DFT results

clean silicon (001) surface with a 2×1 reconstruction, reaction Ge2H6(g) → Ge2H5* + H* (dissociative adsorption) at the two atoms of one dimer (bare Si and bare Si), 2.36 nm² supercell
functional: HSE06-D3(BJ)//r2SCAN+rVV10
remark: not checked against measurements
pre-reaction adsorption energy, negative when bound: -0.91 eV
reaction energy relative to the separated reactants: -2.92 eV

Ru(0001) with a 0.25 ML p(2×2) O overlayer in hcp hollow sites, reaction HfCl4 → HfCl3* + Cl* (dissociative adsorption), 1.01 nm² supercell
functional: rev-vdW-DF2//r2SCAN+rVV10
remark: not checked against measurements
pre-reaction adsorption energy, negative when bound: -2.29 eV
reaction energy relative to the separated reactants: -2.26 eV

chlorinated monoclinic HfO2(-111), with 9.2 Cl per nm², ligand transfer Cl* + HCOOH → HCOO* + HCl, which hands HCOO to a top Hf atom (originally bonded to 4 O and 3 Cl), 1.31 nm² cell
functional: rev-vdW-DF2//r2SCAN+rVV10
remark: not checked against measurements; includes the strain of a crowded layer
binding energy of the reactant on the surface before reaction (negative if bound): -0.39 eV

Ge(100) 2×1 with both atoms of every dimer bearing one Cl, etch step (*Ge)2GeCl2 + HCl(g) → (*Ge)GeCl3 + *GeH (HCl breaking the Ge-Ge back bond; once the site has reacted with 1 HCl), 1.28 nm² supercell
functional: HSE06-D3(BJ)//r2SCAN+rVV10 with a ωB97M-V cluster correction
remark: not checked against measurements; includes the strain of a crowded layer
binding energy of the reactant on the surface before reaction (negative if bound): -0.18 eV
reaction energy from the separated reactants to the product: -0.14 eV

H-terminated Si<sub>0.5</sub>Ge<sub>0.5</sub>(100)-(2×1) with one H per dimer atom, reaction Si-H* + AlMe2(OiPr) → Si-AlMe(OiPr)* + CH4 (ligand exchange on a hydrogen-ended surface), 1.22 nm² supercell
functional: r2SCAN+rVV10
remark: not checked against measurements; one random arrangement of the alloy
pre-reaction adsorption energy, negative when bound: -0.59 eV
energy change on going from the separated reactants to the separated products: -0.81 eV
energy of reaction from isolated reactants to adsorbed products, before any product desorbs: -1.01 eV
ΔE<sub>des</sub> of the gaseous product: 0.21 eV

clean (10-10) face of GaN in which one scandium atom occupies the nearest like surface site sharing no bond with the reaction site, reaction NH3(g) → NH2* + H* (dissociative adsorption; NH2 goes to the Ga atom and H to the N atom) at two bonded surface atoms (bare Ga and bare N), 1.32 nm² supercell
functional: HSE06-D3(BJ)//r2SCAN+rVV10
remark: not checked against measurements; the adsorbed state is at another site
pre-reaction adsorption energy, negative when bound: -1.60 eV

hydroxylated α-cristobalite SiO<sub>2</sub>(101) with 4.9 single silanols per nm², reaction B-O-H* + HfCl4 → B-O-HfCl3* + HCl (next cycle's ligand exchange; following O-H* + BCl3 → O-BCl2* + HCl and then O-BCl2* + H2O → O-BCl(OH)* + HCl and then O-BCl(OH)* + H2O → O-B(OH)2* + HCl; the grafted B is bonded to one O of the surface), 1.63 nm² supercell
functional: rev-vdW-DF2//r2SCAN+rVV10
remark: not checked against measurements
pre-reaction adsorption energy, negative when bound: -0.86 eV
energy change on going from the separated reactants to the separated products: -0.02 eV
energy of the separated products relative to the separated reactants, at the best site found: -0.21 eV
energy of reaction from isolated reactants to adsorbed products, before any product desorbs: -0.50 eV
ΔE<sub>des</sub> of the gaseous product: 0.48 eV

(0001) surface of β-Si<sub>3</sub>N<sub>4</sub> covered by 6.0 NH<sub>2</sub> and 6.0 NH per nm², reaction N-H* + SiH3(NSi2H6) → N-SiH2(NSi2H6)* + H2 (first ligand exchange), 1.50 nm² supercell
functional: rev-vdW-DF2//r2SCAN+rVV10
remark: not checked against measurements
pre-reaction adsorption energy, negative when bound: -0.40 eV
energy change on going from the separated reactants to the separated products: -0.72 eV
energy of the separated products relative to the separated reactants, at the best site found: -0.91 eV
energy of reaction from isolated reactants to adsorbed products, before any product desorbs: -0.63 eV

amorphous Al<sub>2</sub>O<sub>3</sub> surface with an OH density of 7.2 nm⁻², reaction O-H* + SiMe3(NMe2) → O-SiMe3* + HNMe2 (first ligand exchange), 1.11 nm² supercell
functional: rev-vdW-DF2//r2SCAN+rVV10
remark: not checked against measurements; one patch of a glass that a learned potential made
pre-reaction adsorption energy, negative when bound: -1.01 eV
energy change on going from the separated reactants to the separated products: -0.95 eV
energy of the separated products relative to the separated reactants, at the best site found: -1.00 eV
energy of reaction from isolated reactants to adsorbed products, before any product desorbs: -1.58 eV
ΔE<sub>des</sub> of the gaseous product: 0.63 eV

TiN(111), with a full layer of NH in the places of the next N, reaction N-H* + HfCl4 → N-HfCl3* + HCl (first ligand exchange), 0.93 nm² cell
functional: RPBE//r2SCAN+rVV10
remark: not checked against measurements
pre-reaction adsorption energy, negative when bound: 0.40 eV
energy change on going from the separated reactants to the separated products: 0.06 eV
energy of reaction from isolated reactants to adsorbed products, before any product desorbs: 0.01 eV
ΔE<sub>des</sub> of the gaseous product: 0.05 eV

otherwise H-terminated 4H-SiC(000-1) with bilayer steps, reaction C2H4(g) → C2H4* (addition to dangling bonds; one C atom bonds to each site) at an atom of a step's edge and a top atom bonded to it (bare Si and bare C), 2.62 nm² supercell
functional: HSE06-D3(BJ)//r2SCAN+rVV10
remark: not checked against measurements
pre-reaction adsorption energy, negative when bound: -0.43 eV
reaction energy relative to the separated reactants: -2.62 eV

bare rhenium (0001) facet, etch step SF6(g) → 3 F (each on 1 Re) + SF3 (near the surface, with no covalent bond to it), where the SF3 is held as a cation (SF6 breaking its S-F bond), 1.05 nm² supercell
functional: rev-vdW-DF2//r2SCAN+rVV10
remark: not checked against measurements
binding energy of the reactant on the surface before reaction (negative if bound): -0.20 eV
reaction energy from the separated reactants to the product: -2.99 eV

OH-terminated amorphous InGaZnO<sub>4</sub> (6.9 OH nm⁻²), reaction O-H* + SiCl4 → O-SiCl3* + HCl (first ligand exchange), cell area 1.16 nm²
functional: HSE06-D3(BJ)//r2SCAN+rVV10
remark: not checked against measurements; one patch of a glass that a learned potential made
reactant E<sub>ad</sub> (negative for exothermic adsorption): -1.22 eV
final-state energy with the by-product desorbed, referenced to the isolated reactants: -1.05 eV
E(adsorbed products before desorption) − E(separated reactants): -1.37 eV
energy required to desorb the gaseous product: 0.32 eV

otherwise H-covered Si0.75Ge0.25(001)-2×1, strained to the lattice of Si (−1.0%), reaction SiHCl3(g) → SiHCl2* + Cl* (dissociative adsorption) at the two atoms of one dimer (bare Si and bare Si), 2.36 nm² cell
functional: RPBE//r2SCAN+rVV10
remark: not checked against measurements; one random arrangement of the alloy
pre-reaction adsorption energy, negative when bound: 0.17 eV
reaction energy relative to the separated reactants: -1.48 eV

bare cobalt (0001) facet, etch step CHF3(g) → CHF2 (on 2 Co) + F (on 3 Co) (CHF3 breaking its C-F bond), 0.84 nm² supercell
functional: rev-vdW-DF2//r2SCAN+rVV10
remark: not checked against measurements
binding energy of the reactant on the surface before reaction (negative if bound): -0.15 eV
reaction energy from the separated reactants to the product: -0.35 eV

6-fold site of α-AlF<sub>3</sub>(01-12), ligand transfer F* + SiCl4 → Cl* + SiFCl3, which hands Cl to a top Al atom (originally bonded to 6 F; already with 1 Cl in place of as many F), 1.92 nm² supercell
functional: RPBE//r2SCAN+rVV10
remark: not checked against measurements
binding energy of the reactant on the surface before reaction (negative if bound): 0.33 eV
energy of reaction from the isolated reactants to the adsorbed products, without desorption: 1.21 eV
overall reaction energy for the lowest-energy surface structure found, separated reactants to separated products: 0.70 eV

hydroxylated rutile-SnO<sub>2</sub>(110) carrying 4.7 terminal OH nm⁻² and 4.7 bridging OH nm⁻², reaction OH* + MeSO3H → O3SMe* + H2O (surface group's replacement), 1.29 nm² supercell
functional: RPBE//r2SCAN+rVV10
remark: not checked against measurements; sensitive to the slab's thickness
pre-reaction adsorption energy, negative when bound: -0.10 eV
energy change on going from the separated reactants to the separated products: -0.04 eV
energy of the separated products relative to the separated reactants, at the best site found: -0.16 eV
energy of reaction from isolated reactants to adsorbed products, before any product desorbs: -0.30 eV
ΔE<sub>des</sub> of the gaseous product: 0.26 eV

anatase TiO<sub>2</sub>(101) without adsorbates, etch step SF6(g) → F (on 1 Ti) + SF5 (on 1 O) (SF6 breaking its S-F bond), 1.16 nm² supercell
functional: rev-vdW-DF2//r2SCAN+rVV10
remark: not checked against measurements
binding energy of the reactant on the surface before reaction (negative if bound): -0.23 eV
reaction energy from the separated reactants to the product: -1.05 eV

hydroxylated monoclinic ZrO2(001), with 7.5 bridging OH per nm², etch step *Zr + *OH + HF(g) → *Zr-F + H2O(g) (HF turning OH into H2O), 1.07 nm² cell
functional: r2SCAN+rVV10
remark: not checked against measurements
binding energy of the reactant on the surface before reaction (negative if bound): -0.57 eV
energy change of reaction, separated reactants to products after desorption: -0.31 eV
energy of reaction from the isolated reactants to the adsorbed products, without desorption: -0.92 eV

H-covered GaN(0001)-(2×2) surface with N adatoms, reaction B(C2H5)3(g) + H* → B(C2H5)2* + C2H6(g) (exchange with a surface group; the molecule's C atom bonds to the surface group's H atom, and the rest of the molecule stays on the surface) at a surface N adatom, 1.05 nm² supercell
functional: rev-vdW-DF2//r2SCAN+rVV10
remark: not checked against measurements
pre-reaction adsorption energy, negative when bound: -1.21 eV
energy change on going from the separated reactants to the separated products: -1.29 eV
energy of reaction from isolated reactants to adsorbed products, before any product desorbs: -1.58 eV
ΔE<sub>des</sub> of the gaseous product: 0.29 eV